DFT results

| formula | system | method | remark | atomic s spin population ρs in the PAW sphere [electrons] | spin-up minus spin-down p occupancy of the atom's PAW sphere [electrons] | local d spin magnetization in the PAW sphere [electrons] |
|---|---|---|---|---|---|---|
| amorphous InGaZnO4 of low density (5.24 g/cm³) | Ga atom (neighbours O at 1.84, 1.87 and 1.96 Å; nearest metal Ga at 3.03 Å; 1.75 Å from the defect) with the most spin in its sphere at an O vacancy (charge +1; the missing O was bonded to 2 Ga and 1 Zn; nearest metals Ga at 1.8 Å, Zn at 2.1 Å, Ga at 2.7 Å, Zn at 3.1 Å and Zn at 3.6 Å) | LAK on r²SCAN geometries | a learned potential made the glass; this form is never the stable one in HSE06 | 0.140 | 0.115 | 0.000 |